Hf_i in Si (charge 0, spin 1, about C3v symmetry, nucleus: Hf with 10 Si at 2.47 to 2.82 Å, part of the defect and with the most spin) was studied in r²SCAN on HSE06 geometries (remark: the ground state is unsure; sensitive to the k-mesh), where its net spin within the atom's Voronoi cell equals 0.457 electrons.
Within r²SCAN+rVV10, the band of the antisymmetric C-H stretch of CH3 bonded to N (the higher in wavenumber of 2 such; 6 modes per cell) at the reacting site after the step O-H* + SiMe2(NMe2)2 → O-SiMe(NMe2)2* + CH4 on Q³ α-cristobalite SiO2(101) surface (4.9 SiOH nm⁻²) (A_cell = 1.6 nm²) (remark: not checked against measurements; the product may have lower forms) is found to have an out-of-plane IR intensity per cell of 31 km/mol.